Calculated properties

Compound & Space group & System & Functional & Remark & Result \\
\hline
VMo2CrO6 & #146 & under 2 GPa pressure & DFT-PBEsol & without LO-TO splitting & highest zone-center phonon 701 cm-1 \\
W2Ta2S7Se & P3m1 & - & rVV10 & - & formation energy -0.95 eV/atom \\
ordered In0.25Ga0.75As0.25Sb0.75 & #8 & - & MACE-MPA-0 (machine-learned potential) & - & formation energy 0.01 eV/atom \\
LuTaO4 & #13 & uniaxial [010] strain of +2.4%, laterally clamped & PET-MAD-S 1.6 (machine-learned potential) & - & energy relative to the unstrained cell 2.932 meV/atom; uniaxial stress, positive in tension 3.010 GPa \\
MgPdTe & #216 & - & hybrid DFT (HSE06) & doubtful: it includes the strain energy of another functional's geometry & formation energy -0.89 eV/atom \\
Co8N & #225 & [001]–[110] shear strain: +1.5% & DFT (LDA) & - & density of states within about 0.2 eV of the Fermi level 1.222 states/eV per atom; spin polarisation near the Fermi level -52.58 %; largest spin moment on one atom 1.824 μB \\
ordered In0.5Ga0.5S0.75Te0.25 & #8 & - & r2SCAN+D3(BJ) & - & density 4.718 g/cm³; mean distance to the nearest neighbour 2.429 Å; lattice constant a 16.34 Å; lattice constant b 3.863 Å; lattice constant c 6.675 Å; β of the conventional cell 97.77 ° \\
Ga3BP4 & Amm2 & - & v2-sregTM & - & calculated smallest direct gap 0.972 eV \\
spinel ZnGa2O4 & #227 & uniaxial [111] strain of -1.5%, laterally clamped & r2SCAN+D3(BJ)-ATM & - & calculated smallest direct gap 3.492 eV \\
NbMoPt4 & Pmmm & - & hybrid DFT (HSE06) & - & volume 15.3 Å³/atom \\
InSc3Ag2 & #123 & - & PET-MAD-S 1.6 (machine-learned potential) & - & shear modulus (Hill average) 32.56 GPa; Young's modulus (Hill average) 84.74 GPa; elastic constant C11 95.06 GPa; elastic constant C12 55.41 GPa; elastic constant C13 61.28 GPa; elastic constant C33 93.18 GPa \\
ordered Na0.5Li1.5O & #115 & - & hybrid DFT (HSE06) & doubtful & hole mass (harmonic mean over directions) 1.655 m_e \\
ordered CdS0.2Se0.6Te0.2 & #160 & - & hybrid DFT (HSE06) & - & lattice constant a 4.364 Å; lattice constant c 53.56 Å; density 5.406 g/cm³; mean distance to the nearest neighbour 2.645 Å; shortest distance from Cd to its first shell of neighbours 2.540 Å; longest distance from Cd to its first shell of neighbours 2.831 Å \\
LiTlCl2 & #63 & - & r2SCAN+rVV10+SOC & - & volume 24.9 Å³/atom \\
Mg2La2Li2Si3Ge & C2 & - & vdW-DF2 & - & volume 22.1 Å³/atom \\
Sr4Ga2Al & R-3m & - & DFT-PBEsol & - & formation energy -0.21 eV/atom \\